[DFT (r2SCAN)] double perovskite Ba2YSbO6 (Fm-3m): K_0 = 144 GPa
[r2SCAN+rVV10 with HSE06 band edges] hexagonal SrPd5(0001)/cubic GaP(110) stack (remark: this method failed a lab check: a barrier's change between two metals on one substrate): n-type Schottky barrier = 1.37 eV, p-type Schottky barrier = 0.843 eV
[HSE06 with r2SCAN's spin-orbit shift] TeO2 on WSeTe: theoretical energy gap of the bottom layer = 1.49 eV, theoretical energy gap of the top layer = 3.67 eV
[r2SCAN with HSE06 band edges] a-Al2O3 with a Fe3Ti metal gate (remark: a learned potential made the glass; doubtful): p-type Schottky barrier = 4.26 eV
[r2SCAN+rVV10 with HSE06 band edges] orthorhombic Ca3SiO(001)/cubic Si(110) interface, fit 2: VBO (film − the substrate) = 0.812 eV, CBO (film − the substrate) = 0.249 eV
[r2SCAN+rVV10] hexagonal MgTe(10-10) on top of hexagonal CdSe(11-20): W_sep = 0.447 J/m², shortest distance across the interface = 2.56 Å, interface dipole potential = 0.134 eV
[r2SCAN+rVV10 with HSE06 band edges] I4122 CdAs2(100) on F-43m AlAs(111)A: VBO (film − the substrate) = 0.629 eV, CBO (film − the substrate) = -0.442 eV
[r2SCAN+rVV10 with HSE06 band edges] cubic AgBr(100)/cubic CaSe(100) interface: VBO (film − the substrate) = -0.153 eV, CBO (film − the substrate) = -1.06 eV
[r2SCAN+rVV10] cubic BN(110) on top of cubic InP(110): W_sep = 0.245 J/m², shortest distance across the interface = 3.07 Å, interface dipole potential = -0.124 eV
[r2SCAN+rVV10 with HSE06 band edges] Pa-3 PdAs2(110) on Fd-3m C(110) (remark: this method failed a lab check: a barrier's change between two metals on one substrate): n-type Schottky barrier = 3.97 eV, p-type Schottky barrier = 1.33 eV
[HSE06 + SOC] GaAs0.3125Sb0.6875/AlAs0.4375Sb0.5625 on AlAs0.4375Sb0.5625(110): CBO (second layer − the first layer) = 0.318 eV, VBO (first layer − the second layer) = 0.585 eV, theoretical energy gap of the first layer = 0.621 eV, theoretical energy gap of the second layer = 1.52 eV
[r2SCAN+rVV10] Pbam Pb3O4(100) on F-43m AlSb(110): W_sep = 1.64 J/m², shortest distance across the interface = 1.73 Å, interface dipole potential = 0.211 eV
[r2SCAN+rVV10] hexagonal Zn(0001) on top of orthorhombic Sr2PdO3(001) (remark: this method failed a lab check: work of separation): W_sep = 0.712 J/m²
[r2SCAN+rVV10] cubic Fe(110) on top of hexagonal CdSe(11-20) (remark: this method failed a lab check: work of separation): W_sep = 1.79 J/m²
[r2SCAN+rVV10] cubic OsSi(110) on top of monoclinic HfSe3(001): W_sep = 0.987 J/m², shortest distance across the interface = 2.54 Å, interface dipole potential = 0.193 eV
[r2SCAN+rVV10] Pmc21 AlInN2(010) [wurtzite (10-10)] on P63mc ZnO(0001)A, fit 3: W_sep = 2.37 J/m², shortest distance across the interface = 1.97 Å, interface dipole potential = 0.791 eV